Simulation summary

thermal ALD of platinum on the (111) surface of Pt from trimethyl(methylcyclopentadienyl)platinum(IV) and then H2 (doses: 10 Pa for 2 s then 100 Pa for 10 s, with 5 s purges) was studied in a mean-field microkinetic model on RPBE//rev-vdW-DF2 (worse than guessing on published processes) (remark: this model missed its lab check; the model has no sink for the precursor's carbon, so any that stays limits growth; no growth of Pt; that may be false, as this functional puts deposition too far uphill), where its net Pt growth per cycle at 100 °C equals 0.00 atoms/nm², its net Pt growth per cycle at 200 °C equals 0.00 atoms/nm², its net Pt growth per cycle at 300 °C equals 0.00 atoms/nm² and its net Pt growth per cycle at 400 °C equals 0.00 atoms/nm².